Computed values

According to HSE06 + spin-orbit coupling, InAs0.875Sb0.125/GaSb on GaSb(001) has an electron barrier from the first layer into the second of 0.869 eV, a hole barrier from the first layer into the second of -0.415 eV, a calculated first layer's gap of 0.135 eV and a calculated second layer's gap of 0.589 eV.
According to HSE06 + spin-orbit coupling, a CdSe/ZnTe heterostructure, coherently strained to (110)-oriented InP has an electron barrier from the first layer into the second of 1.53 eV, a hole barrier from the first layer into the second of -0.852 eV, a calculated first layer's gap of 1.30 eV and a calculated second layer's gap of 1.97 eV. Experiment gives the interface of ZnTe with CdSe a valence band offset of 0.64 eV (ZnTe's edge is the higher, film). Experiment gives the interface of ZnTe with CdSe (zincblende) a conduction band offset of 1.22 eV (in size, film, type II alignment, x-ray photoelectron spectroscopy).
According to a dielectric-dependent hybrid + spin-orbit coupling, a PbTiO3/NaSbO3 heterostructure, coherently strained to (001)-oriented NaSbO3 (remark: this method failed a lab check: barrier for electrons) has an electron barrier from the first layer into the second of -0.749 eV.
According to HSE06 + spin-orbit coupling, an In0.25Ga0.75As0.25Sb0.75/AlSb heterostructure, coherently strained to (001)-oriented GaSb has an electron barrier from the first layer into the second of 0.788 eV, a hole barrier from the first layer into the second of 0.367 eV, a calculated first layer's gap of 0.301 eV and a calculated second layer's gap of 1.46 eV.
According to HSE06 + spin-orbit coupling, a ZnTe/Hg0.1875Cd0.5Mg0.3125S0.5Se0.5 heterostructure, coherently strained to (001)-oriented InP has an electron barrier from the first layer into the second of -1.45 eV, a hole barrier from the first layer into the second of 1.29 eV, a calculated first layer's gap of 2.02 eV and a calculated second layer's gap of 1.86 eV.
At the HSE06 + spin-orbit coupling level, an In0.25Ga0.75As0.1875Sb0.8125/AlxGa1−xSb (x = 0.6875) heterostructure, coherently strained to (001)-oriented GaSb shows an electron barrier from the first layer into the second of 0.754 eV, a hole barrier from the first layer into the second of 0.247 eV, a calculated first layer's gap of 0.335 eV and a calculated second layer's gap of 1.34 eV.
According to HSE06 + spin-orbit coupling, an In0.5625Al0.3125Ga0.125As/InxAl1−xAs (x = 0.75) heterostructure, coherently strained to (001)-oriented InP has an electron barrier from the first layer into the second of -0.103 eV, a hole barrier from the first layer into the second of -0.0878 eV, a calculated first layer's gap of 1.07 eV and a calculated second layer's gap of 0.878 eV.
At the HSE06 + spin-orbit coupling level, a ZnxCd1−xSe (x = 0.25)/Zn0.5Mg0.5Se0.625Te0.375 heterostructure, coherently strained to (001)-oriented Zn0.25Cd0.75Se shows an electron barrier from the first layer into the second of 0.913 eV, a hole barrier from the first layer into the second of -0.0580 eV, a calculated first layer's gap of 1.54 eV and a calculated second layer's gap of 2.39 eV.
At the HSE06 + spin-orbit coupling level, a Si1−xGex (x = 0.625)/Si1−xGex (x = 0.0625) heterostructure, coherently strained to (001)-oriented Si shows an electron barrier from the first layer into the second of -0.211 eV, a hole barrier from the first layer into the second of 0.591 eV, a calculated first layer's gap of 0.693 eV and a calculated second layer's gap of 1.07 eV.
At the HSE06 + spin-orbit coupling level, an InxGa1−xAs (x = 0.4375)/In0.1875Al0.8125As0.875Sb0.125 heterostructure, coherently strained to (001)-oriented In0.8125Al0.1875As shows an electron barrier from the first layer into the second of 0.857 eV, a hole barrier from the first layer into the second of 0.246 eV, a calculated first layer's gap of 0.365 eV and a calculated second layer's gap of 1.47 eV.
According to HSE06 + spin-orbit coupling, a Si0.1875Ge0.75Sn0.0625/Si heterostructure, coherently strained to (001)-oriented Si has an electron barrier from the first layer into the second of -0.258 eV, a hole barrier from the first layer into the second of 0.980 eV, a calculated first layer's gap of 0.401 eV and a calculated second layer's gap of 1.12 eV.
According to HSE06 + spin-orbit coupling, a Si/Ge1−xSnx (x = 0.0625) heterostructure, coherently strained to (110)-oriented Si0.84Ge0.16 (remark: a layer has next to no gap) has an electron barrier from the first layer into the second of 0.0703 eV, a hole barrier from the first layer into the second of -1.13 eV, a calculated first layer's gap of 1.08 eV and a calculated second layer's gap of 0.0207 eV.